PBEsol gives Nb2Co7 (space group C2/m) (biaxially strained by +0.8% in the (100) plane) a longest Co bond length in the first coordination shell of 2.756 Å and an out-of-plane strain normal to (100) of -1.130 %.

HSE06 predicts that ZrGa (space group Cmcm) has an electronic DOS in a window of about ±0.2 eV centered on the Fermi energy of 0.445 states/eV per atom and a Fermi velocity averaged over the Fermi surface of 5.446 10⁵ m/s.

PBEsol gives TiAuAg (space group I4mm) (keeping the ScAuAg lattice) a C33 of 165.0 GPa, a C44 of 55.50 GPa and a maximum site-projected spin moment of 0.378 Bohr magnetons.

r²SCAN gives Lu4ZrAg5 (space group P4/mmm) (on the lattice of Sc4ZrAg5) a C33 of 148.7 GPa, a C44 of 52.24 GPa, an isotropic Poisson ratio (VRH) of 0.366, a polycrystalline longitudinal sound velocity of 3.943 km/s, an aggregate shear-wave velocity V_S of 1.813 km/s and a Θ_D (elastic) of 224.3 K.

HSE06 predicts that NiAu3InBi (space group P3m1) has an electronic DOS in a window of about ±0.2 eV centered on the Fermi energy of 0.296 states/eV per atom.

r²SCAN predicts that AgZr3C2 (space group P63/mmc) has a ΔE_f of -0.7 eV/atom.

PBEsol predicts that YIrFeB2 (space group I-4m2) has an electronic DOS in a window of about ±0.2 eV centered on the Fermi energy of 0.499 states/eV per atom.

r²SCAN gives TaWFe4 (space group P-3m1) a density of 12.33 g/cm³, a ⟨d_NN⟩ of 2.512 Å, a unit cell dimension a of 4.827 Å, a c of 7.850 Å and a mean distance between the tungsten site and the 16 closest atoms of 2.847 Å.

r²SCAN+D3(BJ) predicts that C2H6Zn (space group P21/c) (at 1 GPa) has a calculated electronic band gap of 4.8 eV.

r²SCAN+D3(BJ) gives 1T-niobium ditelluride a ΔE_f of -0.5 eV/atom.

vdW-DF-cx predicts that ZnTl2CdF6 (space group P4/mmm) (at 3 GPa) has a volume of 15 Å³ per atom.

LDA predicts that SrCuZnAs2 (space group I-4m2) (remark: doubtful: it includes the strain energy of another functional's geometry) has a ΔE_f of -0.5 eV/atom.